According to DFT-r2SCAN, the 193Ir Mössbauer spectrum of IrAsP (P21/c) has a δ<sub>IS</sub> (Ir, rel. to Ir metal) of 0.09 mm/s.